First-principles data

rev-vdW-DF2 predicts that CO adsorbed on Mo(321) precovered with 9.0 CO per nm² (1.11 nm² cell) (remark: the surface itself rearranges; the layer rearranges into a lower form than its reference; the search may have missed a lower arrangement of the layer) has a minimum bond length from adsorbed-species carbon to surface molybdenum of 2.14 Å, a minimum bond length from adsorbed-species oxygen to surface molybdenum of 2.06 Å and a C–O bond length in the adsorbate of 1.47 Å.